Formula  Case  Theory  Remark  Result
an O vacancy near the interface of amorphous Al2O3 on amorphous InGaZnO4  2.4 Å into the amorphous InGaZnO4 from interface 1  r2SCAN meta-GGA  one site in one model; a metastable level in HSE06; the glass itself may hold the carrier; the same calculation in HSE06 missed its lab check  trap energy ET − EV for the +1/0 transition, with respect to the a-InGaZnO₄ valence band 1.46 eV
N on O's site with added F near the interface of amorphous SiO2 on amorphous InGaZnO4 (model 2)  6.4 Å into the amorphous InGaZnO4 from interface 1  r2SCAN meta-GGA  one site in one model; the glass itself may hold the carrier; a nearby site is lower; a lower state of another sort isn't counted; includes a wider rearrangement of the stack; an unsure charge correction; the same calculation in HSE06 missed its lab check  trap energy ET − EV for the +4/+3 transition, with respect to the a-InGaZnO₄ valence band 0.32 eV
oxygen interstitial close to the amorphous HfO₂/amorphous InGaZnO₄ interface  0.5 Å into the amorphous HfO2 from interface 1, bonded to 1 O + 1 Zn at charge +2, bonded to 1 Hf + 1 In + 1 Zn at charge -2  r2SCAN meta-GGA  one site in one model; the glass itself may hold the carrier; includes a wider rearrangement of the stack; the defect moves or rebonds away from this site; not converged with the cell's size; its depth differs with its charge; the same calculation in HSE06 missed its lab check  trap energy ET − EV for the 0/-2 transition, with respect to the a-InGaZnO₄ valence band 1.08 eV